## NbCl5* → NbCl4* + Cl* elementary reaction on Si-terminated NbSi2 ((10-12) facet) with an Cl precoverage of 7.8 per nm², 1.53 nm² cell
rev-vdW-DF2 results
remark: this method missed its lab check on clean surfaces' barriers; the surface itself rearranges; the layer has a lower arrangement that the search missed; the saddle has no imaginary mode on a rigid slab; the layer rearranges into a higher form than its reference, and a lower one may exist
activation barrier relative to the adsorbed reactant: 2.34 eV

## on-surface decomposition of Al(CH3CH(CH2)CH3)3Br* to Al(CH3CH(CH2)CH3)2Br* and CH3CH(CH2)CH3* on the Al-terminated D023 ZrAl3(110) slab
RPBE//rev-vdW-DF2 results
remark: only an estimate, as no saddle converged
activation barrier relative to the adsorbed reactant: 0.23 eV

## reaction Al(CH3CH(CH2)CH3)(hfac)* → Al(hfac)* + CH3CH(CH2)CH3* on Al/Cu-terminated θ-CuAl2(101), hfac: hexafluoroacetylacetonate
rev-vdW-DF2 results
remark: this method missed its lab check
activation barrier relative to the adsorbed reactant: 0.87 eV

## O transfer from adsorbed N2O to the surface, leaving adsorbed N2, on Rh(111) already bearing 1.9 MeCp ligands per square nanometer, 1.57 nm² cell
optB88-vdW//rev-vdW-DF2 results
remark: the same calculation in rev-vdW-DF2 missed its lab check on clean surfaces' barriers
activation barrier relative to the adsorbed reactant: 0.07 eV
Ea,rev (from separately adsorbed products): 2.40 eV
transition-state level on the energy profile, with the gas-phase reactant as zero: -0.85 eV

## AlH(CH3)2(ads) → AlH(CH3)(ads) + CH3(ads) on RhAl(110) (Al/Rh termination, Al precoverage 15.8 nm⁻²), 1.01 nm² cell
RPBE//rev-vdW-DF2 results
remark: the surface itself rearranges
activation barrier relative to the adsorbed reactant: 0.05 eV
transition-state level on the energy profile, with the gas-phase reactant as zero: -0.79 eV

## dissociation of adsorbed (CH3)2NNH2 into adsorbed CH3N(CH2)NH2 and H on CO-precovered Ru(0001) (9.8 CO per nm²), 1.02 nm² cell
optB88-vdW//rev-vdW-DF2 results
remark: the same calculation in rev-vdW-DF2 missed its lab check on clean surfaces' barriers; the layer rearranges into a higher form than its reference, and a lower one may exist
activation barrier relative to the adsorbed reactant: 0.79 eV
TS energy shift, covered minus clean surface, gas-referenced: 0.50 eV

## elementary step Al(N(CH3)2)3* → Al(N(CH3)2)2* + N(CH3)2* on a PF3-precovered (3.7 nm⁻²) Al/Ni-terminated NiAl(110) slab, 1.64 nm² cell
r²SCAN+rVV10//rev-vdW-DF2 results
remark: the same calculation in rev-vdW-DF2 missed its lab check on clean surfaces' barriers; the layer rearranges into a higher form than its reference, and a lower one may exist
activation barrier relative to the adsorbed reactant: 0.92 eV

## reaction Hf(CH3O)(MeCp)2(NH)* → Hf(CH3OH)(MeCp)2N* on Hf/N-terminated HfN(100)
r²SCAN+rVV10//rev-vdW-DF2 results
remark: the same calculation in rev-vdW-DF2 missed its lab check
activation barrier relative to the adsorbed reactant: 2.75 eV

## loss of one O atom from adsorbed CCHC(O)O to the Pt(111) surface, leaving CCHCO* and O*
RPBE//rev-vdW-DF2 results
activation barrier relative to the adsorbed reactant: 1.62 eV

## dissociation of adsorbed MoO2I2 into adsorbed MoOI2 and O on CH3-precovered Mo(110) (7.1 CH3 per nm²), 1.12 nm² cell
rev-vdW-DF2 results
remark: this method missed its lab check on clean surfaces' barriers; the saddle has no imaginary mode on a rigid slab
activation barrier relative to the adsorbed reactant: 0.62 eV
transition-state level on the energy profile, with the gas-phase reactant as zero: -2.70 eV
TS energy shift, covered minus clean surface, gas-referenced: 3.16 eV

## the reaction Ir(MeCp)(chd)* → Ir(chd)* + (MeCp)* on Ir(211) precovered with 1.6 (MeCp) per nm², 1.82 nm² cell, chd: 1,3-cyclohexadiene
RPBE//rev-vdW-DF2 results
remark: an adsorbate's ring lies on the surface, and has nearly left its metal; the reactant is unbound in this method, so this means little; the top lies below the separated reactants or products
activation barrier relative to the adsorbed reactant: -0.49 eV

## reaction Ti(N(CH3)2)3(Cp)* → Ti(CH3NCH2)(N(CH3)2)2(Cp)* + H* on Si-terminated C49-TiSi2(021) (axes a < c < b)
r²SCAN+rVV10//rev-vdW-DF2 results
remark: the same calculation in rev-vdW-DF2 missed its lab check
activation barrier relative to the adsorbed reactant: 0.94 eV
transition-state level on the energy profile, with the gas-phase reactant as zero: -0.46 eV

## Ta(HF)(NH)* → Ta(NH)* + HF* on the N-terminated ε-TaN(10-11) surface
rev-vdW-DF2 results
remark: this method missed its lab check; freeing the products takes more than this barrier; a reactant or product has no intact minimum; further bonds break past the saddle
activation barrier relative to the adsorbed reactant: 0.10 eV

## reaction ZrCpCl* → Zr(Cp)* + Cl* on Si-terminated ZrSi2(021) (axes c < a < b)
optB88-vdW//rev-vdW-DF2 results
remark: the same calculation in rev-vdW-DF2 missed its lab check
activation barrier relative to the adsorbed reactant: 0.67 eV

## Si3H8* → SiH3SiH2* + SiH3* on tetragonal MoSi2(112) (Si-terminated) with 8.1 Cl/nm² preadsorbed, 1.24 nm² cell
r²SCAN+rVV10//rev-vdW-DF2 results
remark: the same calculation in rev-vdW-DF2 missed its lab check on clean surfaces' barriers; the surface itself rearranges; the layer has a lower arrangement that the search missed; the layer rearranges into a higher form than its reference, and a lower one may exist; may include a further rebuilding of the surface; DFT didn't follow the whole path
activation barrier relative to the adsorbed reactant: 2.94 eV

## the reaction Hf(N(CH3)2)* → Hf(CH3NCH2)* + H* on Si-terminated HfSi(210) (axes b < c < a)
optB88-vdW//rev-vdW-DF2 results
remark: the same calculation in rev-vdW-DF2 missed its lab check; the barrier may be too low, as DFT didn't follow the whole path
activation barrier relative to the adsorbed reactant: 0.85 eV

## reaction Ru(chd)(CO)3* → Ru(CO)3* + chd* on Al-terminated RuAl(100) precovered with 14.9 Al per nm², 1.61 nm² cell, chd: 1,3-cyclohexadiene
r²SCAN+rVV10//rev-vdW-DF2 results
remark: the same calculation in rev-vdW-DF2 missed its lab check on clean surfaces' barriers; the surface itself rearranges; the layer is metastable; DFT didn't follow the whole path
activation barrier relative to the adsorbed reactant: 0.28 eV

## transfer of a single chlorine atom from adsorbed Al(N(CH3)2)Cl2 to the aluminum-terminated Ni2Al3(10-11) surface leaving adsorbed Al(N(CH3)2)Cl
r²SCAN+rVV10//rev-vdW-DF2 results
remark: the same calculation in rev-vdW-DF2 missed its lab check
activation barrier relative to the adsorbed reactant: 0.41 eV
transition-state level on the energy profile, with the gas-phase reactant as zero: -2.62 eV

## the reaction CCCC(C)O* → CCCCC* + O* on Al/Cu-terminated η2-CuAl(001) (axes b < c < a)
rev-vdW-DF2 results
remark: this method missed its lab check; the surface itself rearranges
activation barrier relative to the adsorbed reactant: 1.18 eV

## Ni(CH2CHCH2)2* dissociation to Ni(CH2CHCH2)(CH2CHCH)* and H* on the Ni/Si-terminated NiSi(111) surface at a preadsorbed Ni coverage of 7.8 nm⁻², 1.16 nm² cell
optB88-vdW//rev-vdW-DF2 results
remark: the same calculation in rev-vdW-DF2 missed its lab check on clean surfaces' barriers; an adsorbed state may be short-lived; the barrier may be far too high, as the path may not begin at the reactant's lowest pose; a lower path, on which other bonds change too, may exist
activation barrier relative to the adsorbed reactant: 1.19 eV

## the reaction SiH2I2* → SiHI2* + H* on Si-terminated NiSi2(111) precovered with 15.6 Si per nm², 1.15 nm² cell
optB88-vdW//rev-vdW-DF2 results
remark: the same calculation in rev-vdW-DF2 missed its lab check on clean surfaces' barriers; a lower path, on which other bonds change too, may exist; only an estimate, as no saddle converged
activation barrier relative to the adsorbed reactant: 0.56 eV
transition-state level on the energy profile, with the gas-phase reactant as zero: -0.02 eV

## decomposition of Si3H8* to SiH3SiHSiH3* + H* on Ru/Si-terminated RuSi(110) in the CsCl structure type, preloaded with 14.4 Si/nm², 0.97 nm² cell
optB88-vdW//rev-vdW-DF2 results
remark: the same calculation in rev-vdW-DF2 missed its lab check on clean surfaces' barriers; the surface itself rearranges
activation barrier relative to the adsorbed reactant: 0.67 eV
Ea,rev (from separately adsorbed products): 1.34 eV
transition-state level on the energy profile, with the gas-phase reactant as zero: 0.03 eV

## the reaction Ni(CH2CHCH2)(Cp)* → Ni(CH2CHCH)(Cp)* + H* on Ni-terminated δ-Ni2Si(100) (axes b < a < c)
rev-vdW-DF2 results
remark: this method missed its lab check; an adsorbate's ring lies on the surface, and has nearly left its metal
activation barrier relative to the adsorbed reactant: 0.45 eV

## reaction Si2Cl6* → 2 SiCl3* on Si-terminated IrSi(011) (axes b < a < c) precovered with 7.6 Si per nm², 1.57 nm² cell
rev-vdW-DF2 results
remark: this method missed its lab check on clean surfaces' barriers; only an estimate, as no saddle converged
activation barrier relative to the adsorbed reactant: 0.98 eV
transition-state level on the energy profile, with the gas-phase reactant as zero: 0.41 eV